First-principles data

r²SCAN+U predicts that tetragonal CuMgO2 (space group I41/amd, tetragonal) has a spin-spiral energy gain over the lowest collinear state of 0.0 meV per magnetic atom, a turn angle per unit length of the magnetic spiral of 0 ° per nm, a canting angle from collinear alignment of the spin spiral's closest spins that rotate relative to each other of 0.00 degrees and a proportion of the spin-twist energy penalty cancelled by competing interactions of 90 %.

DFT-HSE06 gives monoclinic ZrWO2N2 (space group P21, monoclinic) a theoretical energy gap of 2.54 eV.